Computed values

Lu2MnO4 (space group #227), temperature: 300, grain: 50 | Boltzmann equation in PET-OMat, on a structure that the potential relaxed and DFT didn't | direction-averaged κL for 50 nm grains at 300 K from the phonon BTE with an MLIP 4.61 W/(m K)
CaMg2BiN (space group #123), temperature: 300, grain: 50 | Boltzmann equation in PET-MAD, on a structure that the potential relaxed and DFT didn't | direction-averaged κL for 50 nm grains at 300 K from the phonon BTE with an MLIP 3.44 W/(m K)
Cu3Mg2SbO6 (space group #193), temperature: 300, grain: 50 | Boltzmann equation in PET-MAD, on a structure that the potential relaxed and DFT didn't | direction-averaged κL for 50 nm grains at 300 K from the phonon BTE with an MLIP 7.78 W/(m K)
SrThAsP (space group #14), temperature: 300, grain: 50 | Boltzmann equation in PET-MAD, on a structure that the potential relaxed and DFT didn't | direction-averaged κL for 50 nm grains at 300 K from the phonon BTE with an MLIP 2.23 W/(m K)
ZnNiAu6O12 (space group #166), temperature: 300, grain: 50 | Boltzmann equation in PET-MAD, on a structure that the potential relaxed and DFT didn't | direction-averaged κL for 50 nm grains at 300 K from the phonon BTE with an MLIP 5.54 W/(m K)
HgAl2SiAs4 (space group #31), temperature: 300, grain: 50 | Boltzmann equation in PET-MAD, on a structure that the potential relaxed and DFT didn't | direction-averaged κL for 50 nm grains at 300 K from the phonon BTE with an MLIP 2.67 W/(m K)